revPBE run on orthorhombic Lu2Fe3Si5 (space group Ibam, #72) finished: E_form = -0.6 eV per atom
DFT (PBEsol) run on SiZr3O8 (space group Pmm2) (remark: doubtful: it includes the strain energy of another functional's geometry) finished: E_form = -3.2 eV per atom
DFT (PBEsol) run on monoclinic RbCuH2O2 (space group C2, #5) finished: E_form = -1.0 eV per atom
PBE+U run on orthorhombic Sr2CoF6 (space group Cmce, #64) finished: E_form = -3.6 eV per atom
WC run on trigonal Ti3V3Al2C4 (space group P3m1, #156) (remark: doubtful: it includes the strain energy of another functional's geometry) finished: E_form = -0.7 eV per atom
DFT (r2SCAN) run on tetragonal lutetium orthoniobate (space group P-4m2, #115) finished: E_form = -3.2 eV per atom
DFT (PBEsol) run on LuBiGa2O6 (space group P-3m1) finished: E_form = -2.2 eV per atom
DFT (r2SCAN) run on hexagonal TaNbN2 (space group P-6, #174) finished: E_form = -1.4 eV per atom
DFT (PBEsol) run on trigonal CdZnO2 (space group P3m1, #156) finished: E_form = -1.2 eV per atom
DFT-LDA run on hexagonal cesium trichlorochromate(II) (space group P63/mmc, #194), spin-polarized, FM (remark: doubtful: it includes the strain energy of another functional's geometry) finished: E_form = -1.6 eV per atom
PET-OMAD-S (machine-learned potential) run on ZrTiSi2 (space group Pmmn) finished: E_form = -0.6 eV per atom
DFT (PBE) run on monoclinic AlGaO3 (space group C2/m) finished: E_form = -2.4 eV per atom
AM05 run on orthorhombic Ti2TaRh6Pt3 (space group Pmm2, #25) (remark: doubtful: it includes the strain energy of another functional's geometry) finished: E_form = -0.7 eV per atom
DFT (PBE) run on orthorhombic KLiTa2O6 (space group Pmm2, #25) (remark: doubtful: it includes the strain energy of another functional's geometry) finished: E_form = -2.7 eV per atom
PW91 run on rock-salt tungsten mononitride finished: E_form = 0.3 eV per atom [measured: WN (phase not stated): formation enthalpy -24 kJ/mol, or -0.124 eV/atom]
DFT-LDA run on orthorhombic Hg5S3SeTe (space group Imm2, #44) finished: E_form = -0.2 eV per atom